Computed values

At the the study of a defect in HSE06 (with r2SCAN's lattice and size correction) level, N vacancy in MgAl2GeN4 (I-42m) shows a HSE06 defect acceptor level above the VBM of 4.05 eV, a HSE06 energy separation between the deepest anion vacancy level and the nearer band edge of 1.12 eV and a donor ionisation energy EC − ED calculated with HSE06 of 1.12 eV.
At the DFT (r2SCAN) level, rhombohedral Co7Al11 intermetallic (R-3m, No. 166) (remark: the magnetic order is undecided) shows a magnetization M of 0.00 μB per atom.
According to r2SCAN+U, Ba5Ho8Mn4O21 (I4/m) has a density ρ of 7.80 g/cc and an energy relative to competing phases of -6 meV/atom.
According to DFT (r2SCAN), orthorhombic titanium aluminum germanide (TiAlGe) (Cmcm, No. 63) has a density ρ of 5.20 g/cc, an energy relative to competing phases of 46 meV/atom, a crystal binding energy relative to isolated atoms of 4.50 eV per atom and a N(EF) of 0.39 per eV per atom.